crystal & case & theory & remark & activation barrier from the adsorbed reactant [eV] \\
\hline
CH₃C(CH)CH₂(ads) → CH₃C(CH)CH(ads) + H(ads) on the Mo(321) surface & - & RPBE//rev-vdW-DF2 & - & 0.80 \\
the reaction Ir(EtCp)(cod)* → Ir(cyclo[C(CHCH3)CHCHCHCH])(cod)* + H* on Ir(111) precovered with 1.2 (EtCp) per nm² & 1.61 nm² cell, cod: 1,5-cyclooctadiene & rev-vdW-DF2 & this method missed its lab check on clean surfaces' barriers; the barrier may be too high, as the path starts above the reactants' lowest state & 0.93 \\
CH₃NC(CH₂)NCH₃(ads) → CH₃NC(CH₂)NCH₂(ads) + H(ads) on the Ru(10-11) surface & - & r²SCAN+rVV10//rev-vdW-DF2 & the same calculation in rev-vdW-DF2 missed its lab check & 0.56 \\
the reaction (CH3)3CNH2* → CH3C(CH2)(CH3)NH2* + H* on Rh(111) precovered with 7.9 NH per nm² & 1.01 nm² cell & RPBE//rev-vdW-DF2 & the layer rearranges into a higher form than its reference, and a lower one may exist; the reactant is unbound in this method, so this means little & 2.91 \\
the reaction AlH3Cl* → AlH3* + Cl* on Al-terminated θ-CuAl2(001) & - & RPBE//rev-vdW-DF2 & - & 0.31 \\